Calculated properties

ωB97M-V/SMD//B3LYP-D4 with no outer waters gives aqueous [Cd(C2H5O7P2)(H2O)4]⁻ (octahedral, singlet, ligand bound by 2 phosphoryl O, protonated at alcohol O and phosphoryl O; ligand, in any protonation state: 1-hydroxyethane-1,1-diphosphonate) an IAO partial charge of Cd of 1.58 e, a total IAO partial charge on 1-hydroxyethane-1,1-diphosphonate of -2.62 e, a mean IAO partial charge on the H₂O ligands of 0.01 e and a partial charge on the most positive H atom from intrinsic atomic orbital analysis of 0.431 e.